{"formula": "Sc₂RuZn₃", "sg": "R3̄m", "xc": "DFT (r2SCAN)", "unscreened plasma energy of free electrons [eV]": 4.58, "least unscreened plasma energy over polarisations [eV]": 3.92, "lowest plasmon [eV]": 14.48, "sunlight absorbed by an opaque piece [%]": 40, "daylight through a 10 nm film [%]": 21, "width of hyperbolic range [eV]": 0.00}